r2SCAN+rVV10 run on bare InP(110) slab, etch step *PH + HCl(g) → Cl (on 1 In) + *PH-H (HCl splitting its H-Cl bond; once the site has reacted with 1 HCl), 1.47 nm² cell finished: P-H distance at the transition state (a bond that the reaction forms) = 1.68 Å, Cl-H distance at the transition state (a bond that the reaction breaks) = 1.64 Å, lower bound on the transition state's imaginary frequency = 550 cm-1